Computed values

NbTa2W3 (space group P2/m) | r²SCAN+SOC | average volume per atom: 16.8 Å³/atom